At the SevenNet-0 (machine-learned potential) level, Sr2LaTaO6 (C2/m) shows a formation enthalpy of -3.1 eV atom⁻¹. At the DFT-r2SCAN level, Ca3La3Rh3Pd2Pt (C2) shows a computed energy band gap of 0.0 eV.